Calculated properties

Crystal; Space group; Method; Result
CuBaTe2; P21/c; r2SCAN+rVV10; "mass per unit volume 6.45 g cm⁻³; decomposition energy ΔEd (compound minus competing phases) 74 meV/atom; cohesion energy 3.86 eV atom⁻¹; density of states at the Fermi energy 0.11 per eV per atom"
AuO; P21/c; HSE; theoretical Eg (direct) 1.34 eV
GaTc2Pa; Fm-3m; r²SCAN; formation energy per atom -0.28 eV atom⁻¹
HfO2; Pbcn; r²SCAN; net spin moment 0.00 μB/atom